DFT results

O interstitial at the asymmetric Σ27 (1 -4 1)/(-11 -4 5) grain boundary in fcc Rh (35.4° misorientation), site ranked 2 of 146 from the most stable by a learned potential, 1.09 solute atoms per nm² / DFT (PBEsol) (remark: not checked against measurements) / E_seg relative to the most stable site in bulk Rh (negative if bound) -2.31 eV